DFT results

1. initially clean Cu(100) after adsorption of 15.8 Cl atoms per nm², reaction Cl(g) → Cl(surface), simulation cell with a 1.01 nm² cross-section parallel to the surface: r2SCAN+rVV10 (remark: this method missed its lab check; a rebuilt layer, which a real surface needn't reach) average reaction energy from zero to this coverage -2.96 eV